Computed values

Q: What does DFT (r2SCAN) give for AgC$_{4}$GaN$_{2}$P$_{2}$ (Cmm2, No. 35)?
A: The formation energy per atom is 0.69 eV per atom.

Q: What does DFT (r2SCAN) give for AuO$_{2}$Rb (C2/m, No. 12)?
A: The formation energy per atom is -0.88 eV per atom.

Q: What does DFT (r2SCAN) give for GeO$_{8}$SiZr$_{2}$ (I-4m2, No. 119)?
A: The formation energy per atom is -3.14 eV per atom.

Task: estimate the DFT (r2SCAN) result for AsMg$_{2}$PSr (I4mm, No. 107).
Answer: formation energy per atom -1.02 eV per atom

Q: What does r2SCAN+D3(BJ) give for Al$_{2}$Na$_{2}$S$_{3}$Te (C2, No. 5) (remark: doubtful: it includes the strain energy of another functional's geometry)?
A: The formation energy per atom is -1.31 eV per atom.

Q: What does DFT (r2SCAN) give for GeSn$_{2}$Te$_{3}$ (P-3m1, No. 164)?
A: The formation energy per atom is -0.16 eV per atom.

Task: estimate the optB88-vdW result for AlKSe$_{2}$ (I4/mcm, No. 140).
Answer: formation energy per atom -1.31 eV per atom

Q: What does WC give for AlAuSr$_{2}$ (R3m, No. 160)?
A: The formation energy per atom is -0.48 eV per atom.